Simulation summary

| Compound | Space group | System | Method | Remark | Result | experimental value |
|---|---|---|---|---|---|---|
| HgCdSSe | P3m1 | (0001)-plane biaxial strain: -3% | r²SCAN | - | atomic volume 26.6 Å³ per atom | - |
| SrAl2HfO6 | Imm2 | - | GGA-PBE | - | lattice parameter a 5.379 Å; lattice parameter b 7.522 Å; c 5.257 Å; crystal density 6.497 g/cm3; average nearest-neighbour interatomic distance 1.973 Å | - |
| monoclinic ZrO2 | P21/c | - | AM05 | doubtful | harmonic average of the effective mass of holes over crystal directions 3.259 m₀ | - |
| 4H-silicon carbide | - | (0001)-plane biaxial strain: +3% | GFN1-xTB (tight binding) | - | harmonic average of the effective mass of holes over crystal directions 0.761 m₀; strain-induced change in total energy 29.45 meV/atom; average in-plane stress (tensile positive) 13.23 GPa | unstrained SiC (4H, P63mc): hole mass 1 m_e (300 K) |
| boron nitride | - | two-dimensional crystal, biaxial in-plane strain ε = +2.4% | Tersoff (force field) | - | lowest zone-center optical phonon frequency (negative if imaginary) 894.4 cm^-1 | - |
| rutile SnO2 | P42/mnm | - | DFT-LDA | - | crystal density 6.993 g/cm3; average nearest-neighbour interatomic distance 2.047 Å; lattice parameter a 4.730 Å; c 3.199 Å; average of the 6 shortest interatomic distances from the Sn site 2.055 Å | density 6.994 g/cm³ (rutile), a = 4.738, c = 3.188 Å (rutile, 299 K, X-ray diffraction) |
| Mg$_{3}$HgS$_{2}$Se$_{2}$ | P3m1 | (11-20)-plane biaxial strain: -2% | TPSS | - | atomic volume 25.4 Å³ per atom | - |
| GeBi$_{2}$Te$_{4}$ | - | two-dimensional crystal, in-plane uniaxial ε = +1.6%, ⊥ shortest lattice translation | HSE06@PBE | - | E$_{vac}$ − E$_{CBM}$ 4.18 eV | - |
| PbCs$_{2}$F$_{6}$ | Fm-3m | - | HSE06@PBE | - | calculated band gap 5.57 eV | - |
| SnTi$_{2}$PbSe$_{6}$ | P4/mmm | - | MACE-MPA-0 (machine-learned potential) | - | atomic volume 24.4 Å³ per atom | - |
| CoPd | P-6m2 | - | DFT-LDA | - | DOS near E$_{F}$ (about ±0.2 eV) 1.056 states/eV per atom; Fermi-surface average of v$_{F}$ 3.227 10⁵ m/s; near-E$_{F}$ spin polarization -73.29 %; highest spin moment of any atom 1.885 μ_B | CoPd (phase not stated): ordered moment 1.97 μB (for Co, neutron diffraction) |
| ordered GeS$_{1.5}$Se$_{0.5}$ | - | two-dimensional crystal | GGA-PBEsol | doubtful | E$_{vac}$ − E$_{CBM}$ 5.66 eV | - |